DFT results

With r2SCAN+rVV10, we obtain for the band of the Si-O stretch of O bonded to Hf and Si (mixed with the Hf-O stretch of O bonded to Hf and Si; one mode per cell) at the reacting site after the step O-Hf(C5H5)2Cl* + H2O → O-Hf(C5H5)2(OH)* + HCl (earlier: HfCp2Cl2 binds at O-H and loses Cl as HCl) on α-cristobalite SiO2(101) with 4.9 single silanols per nm² (1.6 nm² cell) (remark: not checked against measurements; the product may have lower forms) an infrared intensity (per cell, field normal to the surface) of 340 km/mol.